Task: estimate the HSE06 hybrid DFT result for Ag<sub>Ga</sub> in IGZO (P2/m, no. 10) (Ga and Zn ordered in rows, charge -1, spin 1/2, about Cs symmetry, nucleus: O with 1 Ag at 2.09 Å and 3 In at 2.16 to 2.19 Å, 2.09 Å from the atom with the most spin).
Answer: smallest-magnitude principal value of the ¹⁷O hyperfine tensor -33.5 MHz, ¹⁷O HFC principal value A<sub>ii</sub> (second largest in magnitude) -33.6 MHz, ¹⁷O HFC principal value A<sub>ii</sub> (greatest in magnitude) -93.3 MHz and core spin-polarisation contribution to A<sub>iso</sub>(¹⁷O) 16.6 MHz

Q: What does optB88-vdW//rev-vdW-DF2 give for the reaction Ni(EtCp)* → Ni* + (EtCp)* on Si-terminated NiSi2(111) (remark: the same calculation in rev-vdW-DF2 missed its lab check)?
A: The activation barrier relative to the adsorbed reactant is 0.67 eV.

Q: What does r2SCAN+rVV10 give for the (100) surface of body-centred tetragonal (P42/mnm) AlN (bare, lowest termination found) (remark: not checked against measurements)?
A: The surface energy is 1.94 J/m².

Task: estimate the LAK result for H replacing O in the Ti<sub>3</sub>AlC(001)/m-HfO<sub>2</sub>(001)/Ti<sub>3</sub>AlC(001) MIM stack (3-fold Hf-coordinated site in m-HfO<sub>2</sub>, 8.7 Å from the electrode's outermost plane at interface 1, 7.5×10¹³ cm⁻²) (remark: one site in one model; unstable Bader basins).
Answer: number of electrons transferred from the defect to the electrode (Bader) 0.13 and Q<sub>Bader</sub>(H) -0.66 e

Q: What does transition-state theory on rev-vdW-DF2//r2SCAN+rVV10 give for the reaction O-H* + Ru(EtCp)2 → O-Ru(EtCp)* + EtCpH (Ru(EtCp)2 = bis(ethylcyclopentadienyl)ruthenium) at a full inhibitor layer of bis(dimethylamino)dimethylsilane (bound by SiMe2(NMe2)2 + H* → SiC4H12N* + C2H7N; 1.7 per nm²) on amorphous HfO<sub>2</sub> surface with an OH density of 6.7 nm⁻² (1.19 nm² surface unit cell, gas-phase pressure of 10 Pa) (remark: not checked against measurements; a surface atom is drawn up, over an unknown barrier; an unconfirmed saddle; one patch of a glass that a learned potential made; the separated products may be too high; with estimated vibrations)?
A: The log10(net TOF / s⁻¹) at 150 °C, without competing reactions is -38.3, the log10(net TOF / s⁻¹) at 250 °C, without competing reactions is -31.4 and the log10(net TOF / s⁻¹) at 350 °C, without competing reactions is -26.6.

Q: What does r2SCAN-D4//ωB97X-D3(BJ) give for gas-phase HfF<sub>2</sub>⁺ production via e⁻ + HfF<sub>2</sub>(NH<sub>2</sub>) → HfF<sub>2</sub>⁺ + NH<sub>2</sub> + 2e⁻ (remark: not checked against measurements)?
A: The 0 K thermochemical limit for the reaction is 12.03 eV.

Q: What does HSE06 hybrid DFT give for K<sub>i</sub> in alpha-quartz silica (P3<sub>2</sub>21, no. 154) (spin state with total moment 0 μB for defect charge +1 and 1 μB for defect charge 0) (remark: one charge is never the lowest (negative U))?
A: The (+1/0) donor level above the valence band is 7.48 eV and the (+1/0) donor level below the conduction band is 0.34 eV.

Q: What does optB88-vdW//rev-vdW-DF2 give for the reaction Al(dmap)I2* → Al(dmap)I* + I* on Al/Ni-terminated NiAl(110) (dmap: 1-dimethylamino-2-propoxide) (remark: the same calculation in rev-vdW-DF2 missed its lab check; a bond is so stretched that an adsorbate may be little more than its pieces; the barrier may be far too high, as the path may not begin at the reactant's lowest pose; the path may not begin at the reactant's pose; no saddle was found on the path)?
A: The forward barrier on the proposed reaction coordinate, measured from the adsorbed reactant is 0.56 eV.

Task: estimate the HSE06+rVV10 on r2SCAN+rVV10 geometries result for one Li atom on a suspended graphene membrane with a four-atom pore made by removing one C and the three atoms bonded to it (remark: the same calculation in r2SCAN+rVV10 missed its lab check).
Answer: −ΔE<sub>ads</sub> at the most stable site, relative to the free atom 2.89 eV, energy at the penetration transition state, referenced to the free atom -2.79 eV, energy of the lowest-energy site referenced to the adatom on the pristine sheet -1.57 eV and ΔE<sub>TS</sub> for passing through the sheet (ref. adatom on pristine sheet) -1.47 eV

Task: estimate the scalar-relativistic MP2 result for an isolated pair of neutral Ru and Rh atoms (lowest electronic state found, head-on collision, by centre-of-mass energy) (remark: not checked against measurements; less sure, as one determinant describes the pair poorly; far from CCSD(T), as second order isn't enough).
Answer: minimum interatomic separation R<sub>min</sub> in a collision at 1 eV 1.622 Å

Q: What does LAK on r2SCAN geometries give for an H atom (neighbours Zn at 1.61 Å (which has 3 O), In at 2.11 Å (5 O), In at 2.33 Å (4 O); nearest O at 2.73 and 2.84 Å) at an O vacancy holding one H (charge -1; as H on metal; the missing O was bonded to 2 In and 1 Zn; nearest metals Zn at 1.8 Å, In at 2.1 Å, In at 2.3 Å, In at 3.3 Å and In at 3.4 Å) in non-crystalline In–Ga–Zn oxide with [In]:[Ga]:[Zn] = 2:1:3 (remark: such values missed their lab check, which had only other elements; a learned potential made the glass; metals trap two of the electrons, and in HSE06 such forms are almost never as stable as charge +1; includes a lasting rearrangement of the glass)?
A: The ²H NMR quadrupolar coupling parameter C_Q is 0.054 MHz and the EFG asymmetry parameter η is 0.56.

Q: What does rev-vdW-DF2//r2SCAN+rVV10 give for the reaction HfI4 → HfI3* + I* at a full inhibitor layer of acetylacetone (enol) (bound by Hacac → C5H7O2* + ½ H2; 2.7 per nm²) on clean (110) facet of W (in-plane cell area 1.48 nm²) (remark: not checked against measurements; from a constrained structure, not a true saddle)?
A: The E<sub>TS</sub> relative to the separated reactants is 1.21 eV, the E<sub>a</sub> from the adsorbed state is 1.69 eV and the inhibitor-induced shift in transition-state energy (inhibited minus uninhibited surface, each at its best site) is 5.91 eV.

Q: What does ωB97M-V//PBE0-D3(BJ) give for the gas-phase reaction CH3CH2OH → C2H4 + H2O (remark: this method missed its lab check on main-group barriers)?
A: The activation enthalpy ΔH‡ at 298 K, one step is 268.1 kJ mol⁻¹.

Task: estimate the transition-state theory on optB88-vdW//r2SCAN+rVV10 (no better than guessing on published processes) result for the initial uptake of tetraisopropoxohafnium after the inhibitor acetylacetone (enol) (100 Pa; a layer with a one-molecule gap in each cell wherever it stays) on W(110) (bare) against a-Si<sub>3</sub>N<sub>4</sub> terminated by NH<sub>2</sub> at 4.3 per nm² and NH at 4.3 per nm² (precursor partial pressure 10 Pa) (remark: r2SCAN+rVV10 missed its lab check on sticking probabilities; first steps on ideal surfaces, not a film's selectivity; one patch of a glass that a learned potential made; the limits are for a further step that takes 1 s or no time; the slab has a lower form; this approach missed its lab check on selectivity; uptake on W(110) is rough).
Answer: minimum log10 ratio of the uptake rate on W(110) to that on Si<sub>3</sub>N<sub>4</sub> at 150 °C 19.3, minimum log10 ratio of the uptake rate on W(110) to that on Si<sub>3</sub>N<sub>4</sub> at 250 °C 13.2, minimum log10 ratio of the uptake rate on W(110) to that on Si<sub>3</sub>N<sub>4</sub> at 350 °C 9.1, upper limit of log10 of the uptake rate on W(110) over that on Si<sub>3</sub>N<sub>4</sub> at 150 °C 24.3, upper limit of log10 of the uptake rate on W(110) over that on Si<sub>3</sub>N<sub>4</sub> at 250 °C 21.6 and upper limit of log10 of the uptake rate on W(110) over that on Si<sub>3</sub>N<sub>4</sub> at 350 °C 19.6

Q: What does transition-state theory on optB88-vdW//r2SCAN+rVV10 give for the reaction Hf(NMe2)4 → C8H23HfN4* + H* (by C-H scission; Hf(NMe2)4 = tetrakis(dimethylamido)hafnium) at a full inhibitor layer of butanal (bound by butanal → C4H7O* + H*; 3.8 per nm²), less one molecule per cell, on bare (001) face of TiSi<sub>2</sub> in the C54 structure (Strukturbericht notation) (1.57 nm² surface unit cell, gas-phase pressure of 10 Pa) (remark: not checked against measurements; a product has no bond to the surface, and might desorb; assumes that the H is carried off; the inhibitors move aside, over an unknown barrier; the slab has a lower form; with estimated vibrations)?
A: The log10(net TOF / s⁻¹) at 150 °C, without competing reactions is -7.6, the log10(net TOF / s⁻¹) at 250 °C, without competing reactions is -7.0 and the log10(net TOF / s⁻¹) at 350 °C, without competing reactions is -7.0.

Task: estimate the r2SCAN-D4//ωB97X-D3(BJ) result for the gas-phase dissociation SnMe(NMe2)3 → Sn(NMe2)3 + CH3 (remark: not checked against measurements).
Answer: bond strength (BDE, 0 K) 2.18 eV